DFT (r2SCAN) run on CoTi3O7 in No. 148 finished: net magnetization = 0.27 μ_B/atom
revPBE run on Fe4P in No. 221 finished: net magnetization = 1.86 μ_B/atom
DFT (PBE) run on vanadium(III) chloride (VCl3), two-dimensional structure, lattice fixed to that of CrCl3 finished: net magnetization = 0.50 μ_B/atom
DFT (PBE) run on RbCuMnS2 in No. 119 finished: net magnetization = 1.00 μ_B/atom
LAK run on CoNiAl2 in No. 6, +1.6% (001) biaxial strain finished: net magnetization = 0.33 μ_B/atom
DFT (r2SCAN) run on GaVTe4 in No. 187, lattice fixed to that of AlVTe4 finished: net magnetization = 0.18 μ_B/atom
DFT (r2SCAN) run on AgCoSi2O6 in No. 15 finished: net magnetization = 0.40 μ_B/atom
DFT (r2SCAN) run on Ba2CaIrO6 in No. 225, uniaxial strain ∥ [001]: +2.4%, transverse dimensions constant (remark: not the ground state) finished: net magnetization = 0.30 μ_B/atom
DFT (r2SCAN) run on Fe4CoNi in Amm2, +2.25% shear strain between [010] and [100] finished: net magnetization = 2.34 μ_B/atom
DFT (PBE) run on Fe3CoPt3Ni5 in No. 47, [001]–[100] shear strain: +1.5% finished: net magnetization = 1.27 μ_B/atom
PBE+U run on K2BaCo2F8 in No. 166 finished: net magnetization = 0.46 μ_B/atom
DFT (PBEsol) run on MnFe in P4/nmm, +1.5% biaxial strain in the (001) plane finished: net magnetization = 1.49 μ_B/atom
DFT (PBE) run on MoCo in No. 123 finished: net magnetization = 0.65 μ_B/atom
DFT (r2SCAN) run on Sr2RuNbO6 in I4/m, +0.8% biaxial strain in the (001) plane finished: net magnetization = 0.10 μ_B/atom
PBE0 run on GdB3O6 in C2/c finished: net magnetization = 0.70 μ_B/atom
DFT (PBEsol) run on MoVS3Te, two-dimensional structure, strained -1.2% along both in-plane axes finished: net magnetization = 0.00 μ_B/atom